Calculated properties

Q: What does r2SCAN give for orthorhombic TiGeSi2O8 [Immm, #71] (biaxial ε∥ = -0.8%, (001) plane)?
A: The a-axis lattice constant is 5.538 Å, the lattice parameter b is 6.070 Å, the c is 6.207 Å, the mass per unit volume is 4.849 g cm⁻³, the mean distance to the closest neighbouring atom is 1.799 Å and the smallest first-neighbour distance of germanium is 1.848 Å.

Q: What does PBEsol give for tetragonal HfZrC2 [P4/mmm, #123]?
A: The a-axis lattice constant is 3.280 Å, the c is 4.637 Å, the mass per unit volume is 9.777 g cm⁻³ and the mean distance to the closest neighbouring atom is 2.319 Å.